DFT results

1. Gd2Si2O7 [C2/m]: r²SCAN mean Bader basin volume (Gd) 15.2 Å³, mean Bader basin volume (Si) 2.8 Å³, mean Bader basin volume (O) 16.0 Å³
2. Y4IrTe [Pnma]: r²SCAN mean Bader basin volume (Y) 20.0 Å³, mean Bader basin volume (Ir) 39.4 Å³, mean Bader basin volume (Te) 40.6 Å³
3. cubic BaK₆Cl₈ [Fm-3m]: r2SCAN+rVV10 mean Bader basin volume (K) 21.7 Å³, mean Bader basin volume (Ba) 26.5 Å³, mean Bader basin volume (Cl) 39.2 Å³
4. monoclinic ZnCu₃Ba [P2₁/m]: r²SCAN mean Bader basin volume (Ba) 30.6 Å³, mean Bader basin volume (Cu) 18.3 Å³, mean Bader basin volume (Zn) 22.0 Å³
5. monoclinic C₁₀H₈Br₂CdI₂N₂ [P2₁/c]: r2SCAN+rVV10 mean Bader basin volume (N) 14.4 Å³, mean Bader basin volume (H) 6.4 Å³, mean Bader basin volume (Cd) 17.4 Å³, mean Bader basin volume (C) 11.0 Å³, mean Bader basin volume (I) 45.5 Å³, mean Bader basin volume (Br) 38.7 Å³
6. orthorhombic PdSi₂P₃ [Imm2]: r²SCAN mean Bader basin volume (Pd) 20.2 Å³, mean Bader basin volume (Si) 8.9 Å³, mean Bader basin volume (P) 24.0 Å³
7. In4IBr3 [Cmmm]: r2SCAN+rVV10 mean Bader basin volume (In) 31.6 Å³, mean Bader basin volume (I) 48.1 Å³, mean Bader basin volume (Br) 39.2 Å³
8. C11H17N3O3 [Pc]: r2SCAN+rVV10 mean Bader basin volume (C) 7.7 Å³, mean Bader basin volume (H) 5.8 Å³, mean Bader basin volume (O) 17.2 Å³, mean Bader basin volume (N) 11.5 Å³
9. tetragonal BiPd₅Cr [P4/mmm]: r²SCAN mean Bader basin volume (Cr) 10.9 Å³, mean Bader basin volume (Pd) 17.5 Å³, mean Bader basin volume (Bi) 22.1 Å³
10. monoclinic ThCe₂Rb₃Se₆ [C2/m]: r2SCAN+rVV10 mean Bader basin volume (Rb) 28.7 Å³, mean Bader basin volume (Ce) 22.4 Å³, mean Bader basin volume (Th) 22.9 Å³, mean Bader basin volume (Se) 39.5 Å³
11. orthorhombic VK₅I₈ [Cmmm]: r2SCAN+U+rVV10 mean Bader basin volume (K) 22.9 Å³, mean Bader basin volume (V) 12.0 Å³, mean Bader basin volume (I) 55.7 Å³
12. tetragonal Sn₉YCa₂ [P4/mmm]: r²SCAN mean Bader basin volume (Ca) 14.3 Å³, mean Bader basin volume (Y) 17.3 Å³, mean Bader basin volume (Sn) 29.9 Å³
13. hexagonal Al₅Ba₅Sb [P-6m2]: r²SCAN mean Bader basin volume (Ba) 30.9 Å³, mean Bader basin volume (Al) 28.2 Å³, mean Bader basin volume (Sb) 60.2 Å³
14. tetragonal SnPd₉Ta₂ [P4/mmm]: r²SCAN mean Bader basin volume (Ta) 13.0 Å³, mean Bader basin volume (Pd) 16.0 Å³, mean Bader basin volume (Sn) 16.8 Å³
15. tetragonal AlPdNiMn [I-4m2]: r²SCAN mean Bader basin volume (Mn) 11.0 Å³, mean Bader basin volume (Ni) 14.9 Å³, mean Bader basin volume (Pd) 20.3 Å³, mean Bader basin volume (Al) 7.2 Å³
16. monoclinic Y₂B₅ [C2/c]: r²SCAN mean Bader basin volume (Y) 16.3 Å³, mean Bader basin volume (B) 11.1 Å³